Computed values

Ta₅Si₃ (pentatantalum trisilicide) (Fmmm), Sb_Ta center (4-fold site), site fraction 1/20 by DFT (r2SCAN) → substitution energy E_sub 5.28 eV